DFT results

| formula | space group | theory | total spin magnetization with SOC [μB per formula unit] |
|---|---|---|---|
| ScHf2Si2 | P4/mbm | r²SCAN | 0.44 |
| Sn3NiLa3 | C2/m, No. 12 | r²SCAN | 0.97 |